[r²SCAN] orthorhombic ZnBeSe2 (space group Pna21): spontaneous polarisation = 63.6 μC/cm², switching barrier upper bound = 215 meV/atom, polar well depth upper bound = 215 meV/atom, ideal switching field upper bound = 38.6 MV/cm, non-polar reference's energy above the crystal = 215 meV/atom